Computed values

According to LAK ΔSCF on r2SCAN geometries, a metal with a share of the trapped electrons at an O vacancy (charge 0) in non-crystalline In–Ga–Zn oxide with [In]:[Ga]:[Zn] = 1:3:6 (remark: not checked against measurements; a learned potential made the glass; some sites include a lasting rearrangement of the glass) has a Zn 2p core-level shift (CLS) averaged over 8 Zn sites and referenced to the mean Zn binding energy in the defect-free film of 0.12 eV, a lowest Zn 2p chemical shift from the mean zinc binding energy in the defect-free film (8 sites where the atom is zinc) of -0.21 eV, a Zn 2p BE shift vs. the defect-free film's Zn mean (highest of 8 sites occupied by Zn) of 0.33 eV and a 1σ scatter in ΔEB(Zn 2p) over 8 sites where the atom is Zn of 0.21 eV.
According to r2SCAN ΔSCF, a Zn atom (neighbours O at 1.89, 1.91 and 1.93 Å; nearest metal In at 3.22 Å; 3.29 Å from the defect) at interstitial H (charge +1; as a hydroxyl; nearest metals Zn at 2.4 Å, Ga at 2.5 Å, Zn at 2.7 Å, Zn at 3.3 Å and Zn at 3.3 Å) in low-density amorphous InGaZnO4 (4.75 g/cm³) (remark: not checked against measurements; a learned potential made the glass; includes a lasting rearrangement of the glass; without the cell's charged background, about 0.2 eV higher per unit of positive charge) has a Zn 2p core-level shift (CLS) from the mean Zn binding energy in the pristine film of 0.32 eV.